DFT results

We ran r²SCAN+rVV10 on a two-quintuple-layer α-In2Se3 slab (tetrahedral sides adjoining the van der Waals gap) during interlayer slip from AcBbA-BcCaB to AcBbA-CaAbC (at 1 GPa vertical pressure, sites listed from the bottom up, capitals for anions) (remark: not checked against measurements) and found that its magnitude of the electrostatic potential step across a lone α-In2Se3 layer on this lattice is 1.364 V, its monolayer (1L) 2D stiffness C11 is 75.8 N/m and its monolayer (1L) 2D stiffness C12 is 30.2 N/m.